DFT results

Task: estimate the r²SCAN+rVV10 result for Rb2Zn5As4 (space group Cmcm).
Answer: bulk elastic modulus 54 GPa

Task: estimate the AMSET in r²SCAN with spin-orbit coupling result for LiCd2InSe4 (space group Pmn21) (temperature: 300, carriers: holes, doping: 19).
Answer: p-type carrier mobility at 300 K computed with AMSET 13 cm² V⁻¹ s⁻¹, AMSET thermopower at 300 K for 10¹⁹ cm⁻³ hole doping 350 uV/K and maximum p-type power factor at 300 K from AMSET 12.9 μW/(cm K²)